Simulation summary

Formula	Case	Method	Result
gaseous V(CF3)4	-	PBE0-D3(BJ)	V-C distance (centre to ligand) 2.019 Å; intrinsic atomic orbital charge on the central V 1.11 e; Bader charge on the central V 1.77 e
gaseous V(CF3)Cl3	name: trichloro(trifluoromethyl)vanadium	ωB97X-D3(BJ)	V-C distance 2.054 Å; shortest V-Cl distance (center to ligand) 2.105 Å; longest V-Cl distance (center to ligand) 2.123 Å; smallest C-V-Cl angle 99 degrees; largest C-V-Cl angle 103 degrees; smallest Cl-V-Cl angle 111 degrees
gaseous VMe2⁻	quintet, anion of: dimethylvanadium	ωB97X-D3(BJ)	V-C distance (center to ligand) 2.163 Å; C-V-C angle 122 degrees